Relaxed structures from a DFT study of the reaction O-H* + O-Si(SiCl3)Cl2* → (O)2Si(SiCl3)Cl* + HCl (later ligand exchange; following O-H* + Si2Cl6 → O-Si(SiCl3)Cl2* + HCl; the grafted Si is bonded to two O and one OH of the surface; SiCl3 = trichlorosilyl) on hydroxylated monoclinic HfO2(001), with 7.6 bridging OH per nm²

They can include metastable forms, forms that only their symmetry keeps from distorting, and reference structures, such as a clean host or a free molecule. Many lattices were held, and may come from another functional. Learned potentials proposed many of the starting structures, and made any amorphous part.

A slab (4 Cl, 14 H, 32 Hf, 72 O and 2 Si atoms), relaxed in r2SCAN+rVV10 with the first 36 atoms held:
124
Lattice="10.179 0 0 0 10.3684 0 0 0 27.5" pbc="T T F"
H 3.292 1.962 6
H 8.381 1.962 6.001
H 3.289 7.146 6
H 8.379 7.145 6
O 3.831 1.323 6.473
O 8.92 1.323 6.473
O 3.829 6.508 6.472
O 8.919 6.507 6.472
H 0.565 0.193 6.641
H 5.654 0.192 6.641
H 0.564 5.377 6.64
H 5.653 5.374 6.643
O 4.339 3.886 6.775
O 9.429 3.885 6.775
O 4.34 9.069 6.774
O 9.429 9.069 6.774
O 1.188 0.791 7.1
O 6.277 0.791 7.099
O 1.187 5.975 7.099
O 6.276 5.973 7.1
Hf 2.993 4.966 7.691
Hf 8.083 4.966 7.691
Hf 2.994 10.15 7.691
Hf 8.083 10.15 7.691
Hf 5.069 2.405 7.925
Hf 10.159 2.406 7.924
Hf 5.069 7.59 7.924
Hf 10.158 7.59 7.924
O 1.733 3.438 8.218
O 6.823 3.437 8.218
O 1.733 8.621 8.218
O 6.823 8.621 8.218
O 3.591 1.225 9.029
O 8.681 1.225 9.029
O 3.591 6.409 9.028
O 8.681 6.409 9.028
O 4.032 3.886 9.31
O 9.125 3.89 9.305
O 4.035 9.072 9.302
O 9.121 9.069 9.303
O 5.906 1.64 9.823
O 0.809 1.653 9.833
O 0.808 6.836 9.84
O 5.905 6.822 9.823
Hf 2.46 2.778 10.203
Hf 7.555 2.77 10.191
Hf 2.466 7.957 10.194
Hf 7.55 7.954 10.193
Hf 4.691 0.222 10.649
Hf 9.789 0.211 10.644
Hf 4.694 5.402 10.651
Hf 9.794 5.397 10.66
O 1.31 4.277 10.942
O 6.379 4.252 10.943
O 1.303 9.449 10.926
O 6.374 9.436 10.943
O 3.124 1.332 11.597
O 8.219 1.322 11.585
O 3.124 6.511 11.601
O 8.213 6.512 11.608
O 8.706 3.833 11.849
O 3.626 3.847 11.883
O 3.62 9.021 11.855
O 8.698 9.023 11.856
O 0.358 0.88 12.515
O 5.45 0.922 12.514
O 5.46 6.1 12.505
O 0.338 6.061 12.558
Hf 7.137 4.944 12.797
Hf 2.069 4.953 12.842
Hf 2.061 10.133 12.801
Hf 7.137 10.145 12.794
Hf 9.397 2.39 13.242
Hf 4.279 2.409 13.284
Hf 4.257 7.563 13.261
Hf 9.352 7.584 13.262
O 0.902 3.466 13.579
O 5.963 3.511 13.635
O 0.838 8.685 13.588
O 5.922 8.711 13.637
O 7.809 1.284 14.143
O 2.71 1.285 14.163
O 2.696 6.483 14.179
O 7.751 6.451 14.211
O 8.318 3.928 14.387
O 3.149 9.139 14.401
O 8.231 9.134 14.406
O 3.187 3.972 14.475
O 5.01 1.713 15.232
O 10.083 1.759 15.23
O 4.992 6.907 15.197
O 9.998 6.99 15.244
Hf 1.692 2.746 15.528
Hf 6.773 2.719 15.504
Hf 1.622 7.959 15.514
Hf 6.7 7.969 15.48
Hf 8.88 5.34 15.711
Hf 3.736 0.189 15.779
Hf 8.849 0.208 15.756
Hf 3.699 5.438 15.92
O 0.471 4.424 16.201
O 0.497 9.628 16.305
O 5.572 9.585 16.323
O 5.513 4.312 16.368
H 1.093 5.123 16.575
O 2.129 6.404 16.648
O 2.368 1.246 16.701
O 7.465 1.239 16.683
H 1.133 10.27 16.704
H 6.211 10.255 16.668
O 7.338 6.353 16.821
O 8.057 8.896 16.847
O 7.841 3.978 16.905
O 2.948 8.944 16.916
O 2.842 3.817 16.998
Si 6.576 4.998 17.443
H 3.438 8.35 17.499
H 3.317 3.271 17.632
H 7.997 8.767 17.797
Cl 4.72 6.384 18.191
Cl 5.156 2.556 19.393
Si 6.56 4.073 19.594
Cl 8.345 3.192 20.05
Cl 6.033 5.217 21.191

A slab (4 Cl, 14 H, 32 Hf, 72 O and 2 Si atoms), relaxed in r2SCAN+rVV10 with the first 36 atoms held:
124
Lattice="10.179 0 0 0 10.3684 0 0 0 27.5" pbc="T T F"
H 3.292 1.962 6
H 8.381 1.962 6.001
H 3.289 7.146 6
H 8.379 7.145 6
O 3.831 1.323 6.473
O 8.92 1.324 6.473
O 3.829 6.508 6.472
O 8.919 6.507 6.472
H 0.565 0.193 6.641
H 5.654 0.192 6.641
H 0.564 5.377 6.64
H 5.653 5.374 6.643
O 4.339 3.886 6.775
O 9.429 3.885 6.775
O 4.34 9.07 6.774
O 9.429 9.07 6.774
O 1.188 0.791 7.1
O 6.277 0.791 7.099
O 1.187 5.975 7.099
O 6.276 5.973 7.1
Hf 2.993 4.966 7.691
Hf 8.083 4.966 7.691
Hf 2.994 10.15 7.691
Hf 8.083 10.15 7.691
Hf 5.069 2.406 7.925
Hf 10.158 2.406 7.924
Hf 5.069 7.59 7.924
Hf 10.158 7.59 7.924
O 1.733 3.438 8.218
O 6.823 3.437 8.218
O 1.733 8.621 8.218
O 6.823 8.621 8.218
O 3.591 1.225 9.029
O 8.681 1.225 9.029
O 3.592 6.409 9.028
O 8.681 6.409 9.028
O 4.032 3.885 9.312
O 9.125 3.89 9.305
O 4.036 9.072 9.302
O 9.121 9.069 9.302
O 5.906 1.639 9.822
O 0.809 1.654 9.833
O 0.809 6.836 9.839
O 5.907 6.819 9.822
Hf 2.459 2.778 10.205
Hf 7.555 2.77 10.191
Hf 2.467 7.957 10.193
Hf 7.55 7.954 10.193
Hf 4.69 0.224 10.65
Hf 9.789 0.211 10.643
Hf 4.694 5.402 10.652
Hf 9.796 5.397 10.659
O 1.312 4.276 10.944
O 1.303 9.449 10.925
O 6.373 9.438 10.942
O 6.375 4.245 10.95
O 3.124 1.332 11.597
O 8.219 1.322 11.586
O 3.124 6.51 11.602
O 8.216 6.511 11.604
O 3.628 3.848 11.89
O 8.705 3.833 11.851
O 3.619 9.021 11.854
O 8.697 9.024 11.852
O 0.357 0.88 12.515
O 5.453 0.931 12.514
O 5.464 6.104 12.501
O 0.34 6.06 12.557
Hf 7.138 4.946 12.799
Hf 2.068 4.952 12.847
Hf 2.061 10.133 12.799
Hf 7.136 10.148 12.792
Hf 9.394 2.389 13.243
Hf 4.283 2.414 13.292
Hf 4.253 7.558 13.26
Hf 9.354 7.585 13.258
O 0.904 3.461 13.578
O 0.838 8.687 13.588
O 5.916 8.713 13.63
O 5.954 3.533 13.664
O 7.805 1.288 14.146
O 2.714 1.283 14.162
O 2.693 6.481 14.182
O 7.759 6.454 14.197
O 8.32 3.929 14.392
O 3.149 9.135 14.399
O 8.229 9.139 14.398
O 3.188 3.971 14.488
O 5.01 1.716 15.24
O 10.083 1.754 15.23
O 4.994 6.891 15.194
O 10 6.992 15.243
Hf 1.688 2.744 15.525
Hf 6.774 2.726 15.522
Hf 1.624 7.957 15.513
Hf 6.698 7.972 15.467
Hf 8.88 5.346 15.713
Hf 3.737 0.187 15.774
Hf 8.848 0.205 15.756
Hf 3.7 5.434 15.938
O 0.47 4.419 16.189
O 0.497 9.627 16.306
O 5.572 9.583 16.318
O 5.493 4.279 16.465
H 1.082 5.104 16.594
O 7.467 1.239 16.687
O 2.382 1.252 16.703
O 2.136 6.405 16.654
H 6.214 10.244 16.672
H 1.132 10.263 16.713
O 7.321 6.368 16.772
O 8.059 8.891 16.836
O 7.833 3.988 16.905
O 2.949 8.946 16.917
O 2.813 3.819 17.017
Si 6.584 5.035 17.466
H 3.441 8.352 17.498
H 3.295 3.223 17.596
H 8.065 8.692 17.776
Cl 4.723 6.377 18.209
Cl 9.246 5.202 19.618
Si 7.26 4.637 19.661
Cl 7.143 2.637 20.06
Cl 6.384 5.644 21.197

A slab (4 Cl, 14 H, 32 Hf, 72 O and 2 Si atoms), relaxed in r2SCAN+rVV10 with the first 36 atoms held:
124
Lattice="10.179 0 0 0 10.3684 0 0 0 27.5" pbc="T T F"
H 3.292 1.962 6
H 8.381 1.962 6.001
H 3.289 7.146 6
H 8.379 7.145 6
O 3.831 1.323 6.473
O 8.92 1.324 6.473
O 3.829 6.508 6.472
O 8.919 6.507 6.472
H 0.565 0.193 6.641
H 5.654 0.192 6.641
H 0.564 5.377 6.64
H 5.653 5.374 6.643
O 4.339 3.886 6.775
O 9.429 3.885 6.775
O 4.34 9.07 6.774
O 9.429 9.07 6.774
O 1.188 0.791 7.1
O 6.277 0.791 7.099
O 1.187 5.975 7.099
O 6.276 5.973 7.1
Hf 2.993 4.966 7.691
Hf 8.083 4.966 7.691
Hf 2.994 10.15 7.691
Hf 8.083 10.15 7.691
Hf 5.069 2.406 7.925
Hf 10.158 2.406 7.924
Hf 5.069 7.59 7.924
Hf 10.158 7.59 7.924
O 1.733 3.438 8.218
O 6.823 3.437 8.218
O 1.733 8.621 8.218
O 6.823 8.621 8.218
O 3.591 1.225 9.029
O 8.681 1.225 9.029
O 3.592 6.409 9.028
O 8.681 6.409 9.028
O 4.034 3.887 9.309
O 9.12 3.886 9.316
O 4.034 9.069 9.304
O 9.124 9.072 9.293
O 5.908 1.637 9.823
O 0.811 1.654 9.827
O 0.806 6.834 9.844
O 5.909 6.818 9.814
Hf 2.46 2.779 10.197
Hf 7.552 2.77 10.204
Hf 2.466 7.955 10.199
Hf 7.554 7.954 10.183
Hf 9.79 0.216 10.639
Hf 4.698 5.407 10.649
Hf 4.689 0.22 10.65
Hf 9.791 5.392 10.664
O 1.306 4.269 10.944
O 6.364 9.423 10.946
O 1.308 9.457 10.92
O 6.384 4.255 10.95
O 3.12 1.333 11.596
O 8.218 1.321 11.597
O 3.132 6.509 11.6
O 8.214 6.513 11.604
O 8.703 9.022 11.813
O 3.623 3.846 11.875
O 8.702 3.832 11.893
O 3.622 9.022 11.866
O 0.357 0.887 12.517
O 5.45 0.933 12.504
O 0.344 6.06 12.55
O 5.479 6.121 12.497
Hf 7.137 4.945 12.813
Hf 2.067 4.957 12.832
Hf 2.057 10.128 12.801
Hf 7.141 10.148 12.782
Hf 9.352 7.6 13.224
Hf 4.261 2.403 13.264
Hf 9.394 2.367 13.297
Hf 4.286 7.568 13.282
O 0.874 3.496 13.606
O 5.936 3.522 13.625
O 0.863 8.66 13.563
O 5.908 8.763 13.681
O 2.697 1.286 14.164
O 7.763 1.268 14.176
O 2.713 6.478 14.17
O 7.786 6.46 14.205
O 8.277 9.134 14.319
O 3.147 9.135 14.418
O 8.275 3.932 14.471
O 3.184 3.967 14.462
O 4.996 1.7 15.222
O 10.081 1.757 15.238
O 5.014 6.88 15.207
O 10.034 6.973 15.224
Hf 1.672 2.737 15.526
Hf 6.731 2.68 15.482
Hf 1.645 7.955 15.502
Hf 6.763 8.025 15.503
Hf 8.919 5.398 15.699
Hf 8.78 0.126 15.83
Hf 3.708 0.187 15.793
Hf 3.725 5.427 15.879
O 0.461 4.413 16.275
O 0.477 9.605 16.258
O 5.608 4.294 16.425
O 5.46 9.536 16.379
H 1.108 5.094 16.63
O 2.183 6.395 16.637
O 2.353 1.254 16.715
H 1.088 10.242 16.695
O 7.558 1.416 16.753
O 7.392 6.291 16.817
O 7.9 8.996 16.788
H 6.111 9.994 16.94
O 2.888 3.811 16.978
O 2.875 8.963 16.954
O 7.952 3.979 17.079
Si 6.534 5.074 17.547
H 3.44 8.364 17.456
H 3.3 3.263 17.652
H 8.313 3.282 17.652
Cl 4.788 6.391 18.204
Si 6.537 4.23 19.738
Cl 4.926 2.954 19.819
Cl 8.216 3.091 20.095
Cl 6.398 5.59 21.235
